With BEEF-vdW, we obtain for HfZrNi2Au [Cmmm] (+2% biaxial strain in the (001) plane) an energy relative to the unstrained cell of 8.062 meV/atom and a mean in-plane stress, positive in tension of 3.626 GPa.

Calculations on Ga5Al2As5Sb2 [R3m, No. 160] (ε_[0001] = +4.5%, uniaxial) with PET-OMAD-S+D3(BJ) (machine-learned potential) yield an energy relative to the unstrained cell of 16.11 meV/atom and a uniaxial stress, positive in tension of 4.797 GPa.

With DFT (LDA), we obtain for BaCu2O2 [I41/amd, No. 141] (biaxially strained by -3% in the (110) plane) an energy relative to the unstrained cell of 11.60 meV/atom and a mean in-plane stress, positive in tension of -4.062 GPa.

Calculations on Mg2Fe2Ge2N [C2/m] (+1.5% biaxial strain in the (010) plane, other dimensions held) with PET-MAD-S 1.6 (machine-learned potential) yield an energy relative to the unstrained cell of 4.717 meV/atom and a mean in-plane stress, positive in tension of 3.507 GPa.

Calculations on TiAl3Cu12 [Fmm2, No. 42] (ε_[100] = -1%, uniaxial) with PET-OMAD-S (machine-learned potential) yield an energy relative to the unstrained cell of 0.806 meV/atom and a uniaxial stress, positive in tension of -2.149 GPa.

Calculations on PtS [P42/m] (+0.75% shear strain between [100] and [001]) with DFT-r2SCAN yield an energy relative to the unstrained cell of 0.145 meV/atom and a shear stress of 0.358 GPa.

With PET-OMat-S (machine-learned potential), we obtain for A15 Nb3Si (biaxially strained by -1.2% in the (111) plane) an energy relative to the unstrained cell of 4.128 meV/atom and a mean in-plane stress, positive in tension of -3.364 GPa.

With GFN1-xTB (tight binding), we obtain for CoPtNi6Si8 [Pm, No. 6] (biaxially strained by -3% in the (001) plane) (remark: doubtful: it relaxed to a cell whose proportions differ from the given one's by over 8%) an energy relative to the unstrained cell of 7.479 meV/atom and a mean in-plane stress, positive in tension of -3.548 GPa.

Calculations on rock-salt PbTe (shear strain of +1.2% between the [110] and [001] directions) with PET-OMat-S (machine-learned potential) yield an energy relative to the unstrained cell of 0.158 meV/atom and a shear stress of 0.116 GPa.

With r²SCAN+rVV10, we obtain for PtSCl2 [P-1, No. 2] (biaxially strained by +1.2% in the (100) plane) an energy relative to the unstrained cell of 0.374 meV/atom and a mean in-plane stress, positive in tension of 0.315 GPa.

Calculations on NiRuCu3 [Imm2, No. 44] (shear strain of +1.12% between the [010] and [100] directions) with PET-MAD-S 1.6 (machine-learned potential) yield an energy relative to the unstrained cell of 0.503 meV/atom and a shear stress of 1.260 GPa.

With MACE-MPA-0+D3(BJ) (machine-learned potential), we obtain for Mg2Cu3SbO6 [R-3c, No. 167] (biaxially strained by -2.4% in the (10-10) plane, cell otherwise fixed) an energy relative to the unstrained cell of 15.26 meV/atom and a mean in-plane stress, positive in tension of -9.122 GPa.

With MACE-MPA-0 (machine-learned potential), we obtain for In3Al2GaN5As [Cm] (-1.5% uniaxial strain along [010]) an energy relative to the unstrained cell of 1.307 meV/atom and a uniaxial stress, positive in tension of -1.887 GPa.

Calculations on Ba2PbTiO6 [Fm-3m] (+1% biaxial strain in the (001) plane) with PET-OMAD-S (machine-learned potential) yield an energy relative to the unstrained cell of 2.287 meV/atom and a mean in-plane stress, positive in tension of 2.598 GPa.

With DFT-PBEsol, we obtain for InSbF6 [C2/m, No. 12] (ε_[100] = +3%, uniaxial) an energy relative to the unstrained cell of 0.290 meV/atom and a uniaxial stress, positive in tension of 0.647 GPa.

With DFT-r2SCAN, we obtain for BaSrNb4O12 [P2/m] (+1.2% biaxial strain in the (100) plane) an energy relative to the unstrained cell of 1.981 meV/atom and a mean in-plane stress, positive in tension of 2.150 GPa.

With DFT-r2SCAN, we obtain for C3Si [Pmma, No. 51] (biaxially strained by +4.5% in the (001) plane) an energy relative to the unstrained cell of 58.14 meV/atom and a mean in-plane stress, positive in tension of 24.06 GPa.

With r²SCAN+rVV10, we obtain for NbWSe2Te2 [P3m1, No. 156] (biaxially strained by +1% in the (0001) plane, cell otherwise fixed) an energy relative to the unstrained cell of 2.460 meV/atom and a mean in-plane stress, positive in tension of 1.721 GPa.

With DFT-PBEsol, we obtain for SnPb2Si13 [P-42m, No. 111] (biaxially strained by +2.4% in the (001) plane) an energy relative to the unstrained cell of 10.02 meV/atom and a mean in-plane stress, positive in tension of 2.854 GPa.

Calculations on Sb2InSn [P4/mmm, No. 123] (biaxially strained by -3% in the (001) plane) with PBEsol+D3(BJ)-ATM+SOC (remark: doubtful) yield an energy relative to the unstrained cell of 30.68 meV/atom.

Calculations on Mg4SiGeO8 [F-43m, No. 216] (biaxially strained by -0.75% in the (001) plane) with DFT-r2SCAN yield an energy relative to the unstrained cell of 1.383 meV/atom and a mean in-plane stress, positive in tension of -2.748 GPa.

With SevenNet-l3i5 (machine-learned potential), we obtain for NaLi2Rh3S6 [R-3, No. 148] (+1.6% uniaxial deformation along [0001], cell otherwise fixed) an energy relative to the unstrained cell of 1.142 meV/atom and a uniaxial stress, positive in tension of 1.319 GPa.

With SevenNet-l3i5 (machine-learned potential), we obtain for Pt2Co3Ni2Al7 [P2/m, No. 10] (shear strain of +1.5% between the [010] and [100] directions) an energy relative to the unstrained cell of 0.682 meV/atom and a shear stress of 1.151 GPa.

Calculations on Ta6PdPt [Pm-3, No. 200] (ε_[111] = +1.6%, uniaxial) with EAM (force field) yield an energy relative to the unstrained cell of 1.349 meV/atom and a uniaxial stress, positive in tension of 1.523 GPa.

Calculations on C3H6N8 [P-1, No. 2] (biaxially strained by +1% in the (001) plane) with PET-OMat-S+D3(BJ) (machine-learned potential) yield an energy relative to the unstrained cell of 0.255 meV/atom and a mean in-plane stress, positive in tension of 0.466 GPa.

With DFT-r2SCAN, we obtain for tetragonal TiIr (-2.4% uniaxial deformation along [001], cell otherwise fixed) (remark: doubtful) an energy relative to the unstrained cell of 10.24 meV/atom.

With DFT-PBEsol, we obtain for In4AlAs5 [Cm, No. 8] (biaxially strained by +1.5% in the (100) plane, cell otherwise fixed) an energy relative to the unstrained cell of 5.010 meV/atom and a mean in-plane stress, positive in tension of 1.938 GPa.

With GFN1-xTB (tight binding), we obtain for rhombohedral Bi2Se3 (ε_[11-20] = +0.5%, uniaxial) an energy relative to the unstrained cell of 0.104 meV/atom and a uniaxial stress, positive in tension of 0.260 GPa.

Calculations on ilmenite-type CuVO3 [R-3, No. 148] (ε_[0001] = +1.5%, uniaxial) with MACE-MPA-0 (machine-learned potential) yield an energy relative to the unstrained cell of 1.271 meV/atom and a uniaxial stress, positive in tension of 2.562 GPa.

With r²SCAN+rVV10, we obtain for Ge2Ga2Te5 [P-3m1] (+0.5% biaxial strain in the (0001) plane) (remark: doubtful) an energy relative to the unstrained cell of 0.261 meV/atom.

With SevenNet-l3i5 (machine-learned potential), we obtain for Ru3Ni3Ge2Si2 [Cm, No. 8] (biaxially strained by +1% in the (010) plane, cell otherwise fixed) an energy relative to the unstrained cell of 2.601 meV/atom and a mean in-plane stress, positive in tension of 2.875 GPa.

Calculations on SrZrO3 [Pnma, No. 62] (+2.4% uniaxial deformation along [100], cell otherwise fixed) with DFT-PBEsol yield an energy relative to the unstrained cell of 6.374 meV/atom and a uniaxial stress, positive in tension of 6.129 GPa.